{"formula": "CaPdSn2", "sg": "Cmcm", "xc": "PBE", "enthalpy of formation [eV atom⁻¹]": -0.66}
{"formula": "FePd2Se2", "sg": "Ibam", "xc": "r2SCAN", "maximum magnetic moment on an individual atom [Bohr magnetons]": 2.75, "μ_0M_s [T]": 0.00, "magnitude of the spin polarisation of the Fermi-level density of states [%]": 0.0, "min(E_non-FM) − E_FM [meV per magnetic atom]": -85}